DFT results

MgHf₃In₄ (Pmna) by r2SCAN meta-GGA → CIE L* 79, a* coordinate in CIELAB color space 0.00, CIELAB b* 1, CIELAB chroma C* 1
La₄Bi₂AsN₂ (C2/m) by r2SCAN+rVV10 → lanthanum 5d occupation number per atom 1.8, EF-referenced center of mass of the occupied La 5d partial DOS -2.30 eV, lanthanum 4f occupation number per atom 0.2, EF-referenced center of mass of the occupied La 4f partial DOS -1.42 eV, bismuth 6s occupation number per atom 1.7, EF-referenced center of mass of the occupied Bi 6s partial DOS -10.26 eV
MgTiPd₂Al₂ (P3̄m1) by r2SCAN meta-GGA → average partial charge on magnesium by Bader partitioning 1.59 e, average partial charge on titanium by Bader partitioning 1.24 e, average partial charge on palladium by Bader partitioning -2.61 e, average partial charge on aluminum by Bader partitioning 1.19 e
MnTe₂O₅ (P4₂/nbc) by r2SCAN+U → Vzz(Te) -51.2 ×10²¹ V/m², EFG asymmetry (Te) 0.55